Calculated properties

- CuHfTaS₅ (copper hafnium tantalum sulfide) (P2₁/m): r2SCAN+rVV10 mass per unit volume 5.89 g/cm³, formation energy with respect to competing phases 37 meV atom⁻¹, cohesive energy Ec 5.53 eV per atom
- PtRhSBr5 (P-1): r2SCAN+rVV10 DOS effective mass of electrons mde 3.91 mₑ, effective electron mass mn* in the direction of lowest mass 0.69 mₑ, effective electron mass mn* in the direction of largest mass 25.2 mₑ, energy of the next band above the CBM at the same k-point, relative to the CBM 0.34 eV, m*_DOS,h 3.16 mₑ, effective hole mass mh* along the direction of smallest mass 1.77 mₑ
- TlSr₂AsTe₄ (Cm): r2SCAN+rVV10 (remark: without LO-TO splitting) highest phonon wavenumber at q = 0 (without LO–TO splitting) 176 cm⁻¹
- Th-Pa-Co-Sn compound ThPa₃Co₄Sn₄ (I4̄2m): phonons alone in r2SCAN, at 300 K electron mean free path λ (300 K) 1.7 nm
- Li-Rh compound LiRh₃ (Imm2): PBEsol maximum-to-minimum directional resistivity ratio 2.43, ρph(300 K) along the most conductive axis 7.70 μΩ·cm, ρ(300 K) for 8 nm × 8 nm wire 10.6 μΩ·cm, Drude scattering time τ at 300 K 10.5 fs, PBEsol plasma energy 6.39 eV, resistivity due to phonon scattering at 77 K, calculated with Ziman's formula 1.51 μΩ·cm
- LiF (lithium fluoride) (I4₁md): r2SCAN ion-clamped dielectric constant 1.69; vs experiment: LiF (rocksalt, Fm-3m): electronic permittivity = 1.92 (long-wavelength electronic)
- SrPb2S3 (P-3m1): r2SCAN heat of formation -1.26 eV per atom
- Sr₃As₁₄ (strontium arsenide) (P2₁/c): r2SCAN+rVV10 mean atomic volume 26.0 A^3/atom
- KGaSbH (P6₃mc): HSE06 calculated Eg (direct) 1.54 eV, mass per unit volume 3.82 g/cm³
- 2H-CuScO₂ (P6₃/mmc): HSE06 magnetization M 0.00 Bohr magnetons per atom
- Zr₂NiN (zirconium nickel nitride) (Cmcm): r2SCAN magnetization M 0.00 Bohr magnetons per atom
- TaWSe₂S₂ (P6̄m2): r2SCAN mass per unit volume 7.71 g/cm³, cohesive energy Ec 5.39 eV per atom, DOS at EF 0.448 per eV per atom